r2SCAN+rVV10 gives Sn2TiS2Se4 in P-3m1 a conduction-band effective mass of 0.55 m₀.
r2SCAN+rVV10+SOC predicts that Na3NbSe2Te2 in Fmm2 has a volume of 28.6 Å^3/atom.
PBEsol+U predicts that MnO in R-3m (-3.6% biaxial strain in the (0001) plane, other dimensions held) has a magnetic moment of 0.00 μ_B/atom.
GW (G₀W₀@r2SCAN) gives gahnite (ZnAl2O4) (+1.5% shear strain between [001] and [110]) a calculated direct band gap of 6.828 eV.
PBEsol gives Hf2NbGeO8 in Cmmm a GH of 105.7 GPa, a VRH-averaged elastic modulus E of 268.1 GPa, a Poisson's ratio νH in the Hill approximation of 0.268, an aggregate compressional wave velocity VP of 6.556 km/s, a transverse acoustic velocity vT in polycrystalline form of 3.690 km/s and a Debye temperature derived from elastic moduli of 540.0 K.
LDA predicts that BiSbSe2Te in P3m1 has a conduction-band effective mass of 0.26 m₀.
r2SCAN+D3(BJ)-ATM predicts that double perovskite LiLa2TaO6 has a static relative permittivity of 29.3.
r2SCAN+rVV10 gives TiNb4Mo5 in P4/mmm (remark: doubtful: it includes the strain energy of another functional's geometry) an enthalpy of formation of -0.09 eV/atom.
PBEsol+DMFT gives Zr4NiGaN2 in P-6m2 a calculated bandgap energy of 0.00 eV.
PBEsol+DMFT gives TiMn2Mg in P4/mmm a maximum long-time d-shell magnetic moment in the paramagnetic phase of 2.086 μB and a max. d-shell μ_inst of 2.700 μB.
MACE-MPA-0 (machine-learned potential) predicts that V6RhPd in Pm-3 (remark: without LO-TO splitting) has a highest phonon wavenumber at q = 0 (without LO–TO splitting) of 197 1/cm.
r2SCAN predicts that Ta5Rh in Cmmm has a unit-cell edge length a of 3.277 Å, a b of 13.62 Å, a unit-cell edge length c of 4.618 Å, a mass per unit volume of 16.23 g/cm^3, an average distance from each atom to its closest neighbor of 2.780 Å and a min. Ta–1NN distance of 2.759 Å.
MS-B86bl gives YSn3 in Cmcm (at 2 GPa) a calculated bandgap energy of 0.00 eV.
PET-OMat-S (machine-learned potential) gives RuNi2Cu2Al5 in P4mm an elastic constant C44 of 98.99 GPa, a Poisson's ratio νH in the Hill approximation of 0.288, an aggregate compressional wave velocity VP of 6.242 km/s, a transverse acoustic velocity vT in polycrystalline form of 3.409 km/s and a Debye temperature derived from elastic moduli of 483.2 K.
DD-r2SCANH gives MnS6F2 in C2/m (spins ferromagnetic) a magnetic moment of 0.56 μ_B/atom.
HISS gives CrPtF6 in P-1 (on the lattice of CuPtF6) a calculated bandgap energy of 3.67 eV.